Computed values

Y2AlP3 in P-6m2 by PET-OMAD-S (machine-learned potential) (remark: without LO-TO splitting) → ω_max(Γ) 344 cm^-1
tin antimonide (SnSb) in P6/mmm, at a pressure of 3 GPa by r2SCAN (remark: without LO-TO splitting) → ω_max(Γ) 147 cm^-1